When Sr2ZrNi3Sb4 (P-4m2) is calculated with HSE06, the calculated electronic band gap is 0.00 eV.
When TiSn3S6Se2 (C2) (pressurized to 1 GPa) is calculated with LDA, the volume is 21.8 Å³/atom.